Simulation summary

When the 10 non-hydroxyl O atoms (those within 4 Å of the defect) at interstitial H (charge -1; as a hydroxyl; nearest metals Zn at 2.3 Å, Ga at 2.3 Å, In at 2.6 Å, In at 2.8 Å and In at 2.8 Å) in low-density amorphous InGaZnO4 (4.75 g/cm³) is calculated with r2SCAN (remark: not checked against measurements; a learned potential made the glass; it may ionize in a larger cell; metals trap two of the electrons, and in HSE06 such forms are almost never as stable as charge +1; includes a lasting rearrangement of the glass; without the cell's charged background, about 0.2 eV higher per unit of positive charge), the average O 1s XPS binding-energy shift (initial-state approximation, referenced to the same atoms without the defect) is -0.28 eV.